Calculated properties

We ran DFT (PBEsol) on a Bi_Te center (site 2 of 3) in a sheet of Hf2TaS3Te3 (1 in 9) (remark: doubtful) and found that its work function is 4.56 eV.
We ran HISS on the (100) surface of lutetium cobalt germanide LuCo2Ge2 in I4/mmm, No. 139 (5.8 Å film) and found that its work function is 4.17 eV.
We ran PET-OMat-S (machine-learned potential) on Zr2RhAu6 in C2/m (remark: without LO-TO splitting) and found that its top optical phonon is 191 cm-1.
We ran DD-RSH-CAM on NiZnGeO4 in Cmcm, No. 63 (remark: not the ground state) and found that its calculated widest gap near the Fermi level is 4.703 eV, its calculated gap between filled and empty levels is 4.703 eV and its largest spin moment on one atom is 1.857 μB.